Simulation summary

monoclinic ordered NbTe0.25Se0.75S [Pm] | SCAN+rVV10 (remark: doubtful: it includes the strain energy of another functional's geometry) | energy of mixing ΔE_mix (reference states: NbSeS and NbTeS, both in space group R3m): -4.079 meV/atom
Mo2Co3Si4 [Imm2], (010) surface, 5.8 Å film | SevenNet-l3i5 (machine-learned potential) | surface energy: 2.2 J m⁻²